First-principles data

Q: What does r2SCAN+SOC give for a substitutional Hf impurity at the La site (site 1 of 2) in LaAlGe (space group No. 194) (1/12 substitution)?
A: The substitution energy is 2.47 eV.

Task: estimate the DFT-PBEsol result for Zn substituting for Al (site 1 of 4) in NiCu3Al2 (space group P3m1) (25% Zn).
Answer: spin polarisation near the Fermi level -5.52 % and largest spin moment on one atom 0.168 μB

Q: What does DFT (r2SCAN) give for Sr2Zn4Ga3Ge (space group No. 21)?
A: The lattice constant a is 6.115 Å, the lattice constant b is 6.122 Å and the lattice constant c is 10.80 Å.

Q: What does DFT-PBEsol give for the (101) Sc5RhAg4 surface (space group No. 123) (slab thickness = 13.0 Å)?
A: The density of states within about 0.2 eV of the Fermi level is 0.948 states/eV per atom.

Q: What does DFT-PBEsol give for the (11-20) ordered Sn0.25Ge0.75Se0.75Te0.25 surface (space group No. 160) (slab thickness = 8.1 Å)?
A: The surface energy is 0.30 J/m2.

Q: What does rVV10 give for a neutral Te vacancy (next to 3 Co and 2 Nb) in NbCo2Te3 (space group No. 11) (simulation box of 24 atoms)?
A: The density of states within about 0.4 eV of the Fermi level is 0.835 states/eV per atom, the spin polarisation near the Fermi level is -34.53 %, the net spin moment of the cell is 8.411 μB and the largest spin moment on one atom is 1.267 μB.

Task: estimate the DFT (r2SCAN) result for a substitutional Ga impurity at the Ge site (3-fold site) in Ca3Ag2Ge4 (space group No. 12) (1/12 substitution).
Answer: substitution energy -0.05 eV

Task: estimate the PET-OMat-S (machine-learned potential) result for a neutral As vacancy in ZrNi5As (space group No. 123) (vs. pure elements, 28 atoms/cell).
Answer: defect formation energy 2.61 eV

Q: What does hybrid DFT (HSE06) give for a neutral Ge vacancy (next to 4 Si) in ordered Si0.5Ge0.25Sn0.25 (space group No. 25) (simulation box of 32 atoms)?
A: The density of states within about 0.4 eV of the Fermi level is 0.135 states/eV per atom.

Q: What does WC give for the (11-20) PbAl2ZrO6 surface (space group No. 164) (slab thickness = 3.4 Å)?
A: The calculated band gap is 2.29 eV.

Q: What does hybrid DFT (HSE06) give for a substitutional W impurity at the Cd site in rock-salt CdSe (1/16 substitution)?
A: The calculated widest gap near the Fermi level is 0.302 eV and the calculated gap between filled and empty levels is 0.000 eV.
In the lab, undoped CdSe (hexagonal (α)) shows a band gap of 1.7 eV (direct).

Task: estimate the hybrid DFT (HSE06) result for the (11-20) IrCo2 surface (space group No. 187) (slab thickness = 7.8 Å) (remark: not the ground state; doubtful: the run may have ended in a false, metastable or unconverged electronic or spin state).
Answer: net moment 1.51 μB/atom